First-principles data

Compound & System & Functional & Remark & Harmonic free energy of adsorption at 10 Pa (200 °C) [eV] & Harmonic free energy of adsorption at 10 Pa (300 °C) [eV] & Harmonic free energy of adsorption at 10 Pa (400 °C) [eV] \\
\hline
AlH2(Me-amd) adsorbed on Al/Cu-terminated η2-CuAl(001) (axes b < c < a) & Me-amd: N,N'-dimethylacetamidinate & rev-vdW-DF2 & this method missed its lab check on binding energies & -0.70 & -0.36 & -0.01 \\
SiI$_3$N(CH$_3$)$_2$ adsorbed on the Si/Ti-terminated Ti$_5$Si$_3$(0001) surface & - & rev-vdW-DF2 & this method missed its lab check on binding energies; the program warned about an electronic state & -0.44 & -0.13 & 0.18 \\
AlCl2I surface species on a Ni2Al3(10-11) slab with aluminum termination & - & optB88-vdW//rev-vdW-DF2 & the same calculation in rev-vdW-DF2 missed its lab check on binding energies & -1.47 & -1.21 & -0.95 \\
Al(CH3CH(CH2)CH3)2(dmap) adsorbed on Al/Cu-terminated θ-CuAl2(101) & dmap: 1-dimethylamino-2-propoxide & optB88-vdW//rev-vdW-DF2 & the same calculation in rev-vdW-DF2 missed its lab check on binding energies & -0.39 & -0.09 & 0.21 \\
surface-bound Al(C$_2$H$_5$)$_2$Cl on aluminum-terminated NiAl(100) & - & optB88-vdW//rev-vdW-DF2 & the same calculation in rev-vdW-DF2 missed its lab check on binding energies; some starts fell apart, so it may be short-lived & -0.79 & -0.51 & -0.24 \\
EtCpH adsorbed on Al/Ru-terminated RuAl(110) & EtCpH: 1-ethylcyclopentadiene & rev-vdW-DF2 & this method missed its lab check on binding energies & -0.75 & -0.45 & -0.15 \\
SiF$_3$I adsorbed on the Co/Si-terminated CoSi$_2$(110) surface & - & optB88-vdW//rev-vdW-DF2 & the same calculation in rev-vdW-DF2 missed its lab check on binding energies & 0.64 & 0.88 & 1.12 \\
cyclo-CH$_2$CHCHCH$_2$CHCHCHCH_ads at the Rh(100) surface & - & r²SCAN+rVV10//rev-vdW-DF2 & the same calculation in rev-vdW-DF2 missed its lab check on binding energies & -2.92 & -2.62 & -2.32 \\
adsorbed SiCl$_3$CH$_3$ on Si–Ti-terminated C54-TiSi$_2$(131) (lattice constants ordered a < b < c) & - & optB88-vdW//rev-vdW-DF2 & the same calculation in rev-vdW-DF2 missed its lab check on binding energies & 0.18 & 0.43 & 0.67 \\
MeCpH adsorbed on Al-terminated D023-ZrAl3(110) & MeCpH: 1-methylcyclopentadiene & optB88-vdW//rev-vdW-DF2 & the same calculation in rev-vdW-DF2 missed its lab check on binding energies & 0.16 & 0.44 & 0.72 \\
SiH$_3$CH$_3$* on the Si-terminated hexagonal MoSi$_2$(10$\bar{1}$1) surface & - & rev-vdW-DF2 & this method missed its lab check on binding energies & 0.71 & 0.92 & 1.12 \\
CH$_3$CH$_2$CH$_2$N(CH$_3$)CH$_3$ adsorbed on the (010) surface of NiSi with mixed Ni/Si termination (lattice parameters b < a < c) & - & optB88-vdW//rev-vdW-DF2 & the same calculation in rev-vdW-DF2 missed its lab check on binding energies & 0.07 & 0.34 & 0.62 \\